Formula & Symmetry & Theory & Remark & Magnetic moment [μ_B/atom] \\
\hline
hexagonal Ca$_{2}$La$_{3}$RuPb$_{3}$ & No. 193 & r²SCAN & - & 0.00 \\
hexagonal Mo$_{3}$CoP$_{4}$ & No. 194 & r2SCAN+rVV10 & - & 0.00 \\
triclinic MnAuF$_{3}$ & No. 1 & r2SCAN+U & the magnetic order is undecided & 0.70 \\
Li3FeN2 & I-42d & HSE06 & - & 0.00 \\
hexagonal MoGe$_{3}$P$_{5}$ & No. 194 & r2SCAN+rVV10 & - & 0.00 \\
Bi4O2(SO4)S3 & P1 & r2SCAN+rVV10 & - & 0.00 \\
Ba3Ru2P4 & C2/c & r²SCAN & - & 0.00 \\
triclinic LaTa$_{2}$NbN$_{6}$ & No. 2 & r2SCAN+rVV10 & - & 0.00 \\
wolframite-type InVO4 & P2/c & r²SCAN & - & 0.00 \\
hexagonal Zr$_{2}$NiAs$_{2}$ & No. 194 & r²SCAN & - & 0.00 \\
orthorhombic YInTiO$_{5}$ & No. 36 & r²SCAN & - & 0.00 \\
Cr6Ga2GeCN2 & Cmcm & r²SCAN & - & 0.00 \\
cubic Mn$_{3}$O$_{2}$(OH)$_{2}$ & No. 199 & r2SCAN+U & - & 0.00 \\
triclinic CrAgGe$_{2}$ & No. 1 & r²SCAN & the magnetic order is undecided & 0.21 \\
Ag2HfIrO5 & P2_1 & r²SCAN & the magnetic order is undecided & 0.05 \\
orthorhombic Sr$_{2}$ZnO$_{2}$(SeO$_{4}$) & No. 62 & r²SCAN & - & 0.00 \\
triclinic Ge$_{3}$MoSe$_{6}$ & No. 1 & r2SCAN+rVV10 & - & 0.00 \\
triclinic Zr(HPO$_{4}$)F$_{2}$ & No. 2 & r2SCAN+rVV10 & - & 0.00 \\
monoclinic La$_{2}$Th$_{4}$O$_{11}$ & No. 8 & r²SCAN & - & 0.00 \\
triclinic In$_{3}$O$_{4}$ & No. 2 & r²SCAN & - & 0.00 \\
monoclinic NiAl$_{2}$O$_{5}$ & No. 12 & r2SCAN+U & - & 0.00 \\
rhombohedral Sc$_{7}$Si$_{3}$ & No. 148 & r²SCAN & the magnetic order is undecided & 0.00 \\
monoclinic PtGa$_{2}$Te$_{4}$ & No. 11 & r2SCAN+rVV10 & - & 0.00 \\
triclinic ordered ZnSnAs$_{1.5}$P$_{0.5}$ & No. 1 & r2SCAN+rVV10 & - & 0.00 \\
orthorhombic Sr$_{2}$MgO$_{2}$(SO$_{4}$) & No. 67 & r²SCAN & - & 0.00 \\
chalcopyrite BeSnN$_{2}$ & - & r2SCAN+rVV10 & - & 0.00 \\
cubic Ti$_{7}$TaC$_{8}$ & No. 225 & r²SCAN & - & 0.00 \\
CaHg2O3 & P63/mcm & r²SCAN & - & 0.00 \\
tetragonal LaFe$_{2}$Ge$_{2}$ & No. 139 & r²SCAN & - & 1.09 \\
orthorhombic Al$_{2}$V$_{3}$O$_{6}$ & No. 70 & r2SCAN+U & - & 0.00 \\
Y2PdGe3 & P6/mmm & r²SCAN & - & 0.00 \\
orthorhombic Cr$_{4}$Tc$_{2}$NiAl$_{2}$B$_{6}$ & No. 65 & r²SCAN & - & 0.00 \\